RhCl(PF3)2 adsorbed on Rh(111) precovered with 2.5 Cl per nm² (1.57 nm² cell) was studied in optB88-vdW//rev-vdW-DF2 (remark: the same calculation in rev-vdW-DF2 missed its lab check on clean surfaces; it may split as it lands), where its adsorbate binding energy (negative = attractive) equals -3.43 eV and its change in adsorption energy relative to the clean surface (positive = weaker binding) equals -0.03 eV.
fluorinated α-Al2O3(0001) (15.3 bridging F/nm²) with adsorbed WF6 (adsorbed as the whole molecule, 0.73 per square nanometre) was studied in RPA+rSE@PBEsol//r2SCAN+rVV10 (remark: not checked against measurements), where its electronic adsorption energy ΔE_ads, exothermic negative equals -0.24 eV.